Computed values

OFR2 gives Cd3ZnS2Te2 (space group Pmm2) an average volume per atom of 27.7 Å³ per atom.
HSE06 gives cubic BiInMg (space group F-43m) (remark: doubtful: the gap is so narrow that the bands may be crossed or inverted) a calculated VBM–CBM gap of 0.02 eV.
LAK gives tetragonal AgPd3Zr2 (space group P4mm) an average volume per atom of 18.7 Å³ per atom.
MACE-MPA-0 (machine-learned potential) predicts that tetragonal Ag4Ti3Sc (space group I4mm) (in the Zr3ScAg4 lattice) (remark: without LO-TO splitting) has an ω_max(Γ) of 211 cm-1.
HSE06 predicts that Cu2InO4 (space group I41/a) has an average volume per atom of 10.3 Å³ per atom.
PBEsol predicts that L12 Rh3Ta (space group Pm-3m) (applied [110]–[001] shear of +4.5%) (remark: without LO-TO splitting) has an ω_max(Γ) of 253 cm-1.
HSE06 gives Sr4SbCl5 (space group Immm) a calculated smallest direct gap of 2.063 eV.
r²SCAN gives cubic AgLuMg2 (space group F-43m) a D(E) averaged from about 0.2 eV below to about 0.2 eV above E_F of 0.531 states/eV per atom, an average Fermi velocity of 5.313 10⁵ m/s, a Hill shear modulus of 27.77 GPa, an E_Hill of 72.07 GPa, a single-crystal elastic constant C11 of 76.06 GPa and a single-crystal elastic constant C12 of 50.98 GPa.
mBJ predicts that tetragonal Al2InPAs2 (space group I-4m2) has a direction-averaged hole mass m_h (harmonic mean) of 0.304 m_e.
WC gives orthorhombic Ba2S3 (space group Cmc2_1) a calculated VBM–CBM gap of 1.61 eV.
LDA gives Mo4Se3 (space group R-3m) a calculated VBM–CBM gap of 0.00 eV.
HSE06 predicts that hexagonal ordered SrAgP0.5As0.5 (space group P-6m2) (at a pressure of 2 GPa) has a calculated VBM–CBM gap of 0.71 eV.
HISS predicts that cubic AuCa4 (space group Pm-3m) (remark: without LO-TO splitting) has an ω_max(Γ) of 204 cm-1.
PET-OMAD-S+D3(BJ) (machine-learned potential) predicts that Li2SnI6 (space group R-3) has a wavenumber of the lowest-lying optical phonon at the Brillouin zone centre (negative if imaginary) of 55.85 cm-1.
optB86b-vdW predicts that orthorhombic In2MgBaGe (space group Imm2) has a ΔE_f of -0.41 eV/atom.
HSE06 gives NbTiCN (space group R3m) a calculated VBM–CBM gap of 0.00 eV.
PBEsol+D3 gives Cd2Pb2SSe2Te (space group Amm2) an effective mass of electrons of 0.59 m_e.
PET-OMat-S (machine-learned potential) gives InPdAu6 (space group I4/mmm) a single-crystal elastic constant C44 of 19.38 GPa, a ν_H of 0.436, an isotropic aggregate V_P of 3.021 km/s, a v_t (polycrystal) of 1.019 km/s and a Debye temperature from elastic wave velocities of 131.7 K.
LAK gives monoclinic In2TlCsI4 (space group P2/m) (remark: doubtful) a direction-averaged hole mass m_h (harmonic mean) of 1.191 m_e.
HSE06+D3(BJ) gives hexagonal Sb2Te (space group P-3m1) (-1.6% uniaxial strain along [1-100]) a calculated VBM–CBM gap of 0.00 eV.
PBEsol predicts that tetragonal ordered BeSn0.5Ge0.5As2 (space group I-4) ((001) biaxial strain, ε = +1%) (remark: without LO-TO splitting) has an ω_max(Γ) of 545 cm-1.
PBEsol predicts that hexagonal ScRbTe2 (space group P6_3/mmc) has an effective mass of electrons of 0.59 m_e.
vdW-DF2 predicts that orthorhombic ordered Si0.5Ge0.5N (space group Pmn2_1) has an effective mass of electrons of 0.43 m_e.
HSE06 predicts that orthorhombic MoSc2N4 (space group Fddd) has an average volume per atom of 12.7 Å³ per atom.
PET-OMat-S+D3(BJ) (machine-learned potential) predicts that monoclinic BiAsTe3 (space group Cm) has a bulk modulus B of 32 GPa.
r²SCAN gives rhombohedral sodium lutetium sulfide (NaLuS2) (space group R-3m) ((0001) biaxial strain, ε = +3%) a static dielectric constant κ of 13.4.
SevenNet-l3i5 (machine-learned potential) gives tetragonal PtY2O2 (space group I4/mmm) an average volume per atom of 18.1 Å³ per atom.
mBEEF predicts that HfSc3Ta4Ga4 (space group I4mm) has a D(E) averaged from about 0.4 eV below to about 0.4 eV above E_F of 0.719 states/eV per atom.
r²SCAN gives tetragonal PtZr2H2 (space group I4/mmm) an average volume per atom of 13.0 Å³ per atom.
r²SCAN predicts that orthorhombic Be4CdS2Se3 (space group Imm2) (under uniaxial strain of +3% in the [010] direction, other dimensions fixed) has a strain energy of 6.990 meV atom⁻¹ and a longitudinal stress in uniaxial tension (+) or compression (−) of 4.024 GPa.
WC predicts that hexagonal silver monohydride (AgH) (space group P6_3/mmc) has a D(E) averaged from about 0.2 eV below to about 0.2 eV above E_F of 0.135 states/eV per atom.
HSE06 predicts that tetragonal ordered In0.25Ga0.5Al0.25P (space group I-4) has a wavenumber of the lowest-lying optical phonon at the Brillouin zone centre (negative if imaginary) of 100.4 cm-1.